Simulation summary

- a free-standing (101) film of 6 cation layers cut from tetragonal (P42/nmc) ZrO2, indexed on a 3.6 × 3.6 × 5.2 Å cell, bare, doped with 2 Sc for Zr and 1 O vacancy per 45 Å² cell, dopants in the outermost cation layer: r2SCAN+rVV10 (remark: this method missed its lab check; the doped film is only metastable with the dopants in the middle; includes a rearrangement of a face with the dopants in the middle) segregation energy relative to the film centre, negative if favourable -0.513 eV per Sc